First-principles data

Crystal & System & Theory & Remark & C_Q (e²qQ/h) of ¹⁷O [MHz] \\
\hline
amorphous InGaZnO4 (cooled at 3 K/ps) & O atom (bonded to 1 In, 1 Ga and 1 Zn at 1.89 to 2.16 Å), defect-free, quenched sample 8 & LAK on r2SCAN geometries & such values missed their lab check; a learned potential made the glass; the sign means little, as η is near 1 & -3.78 \\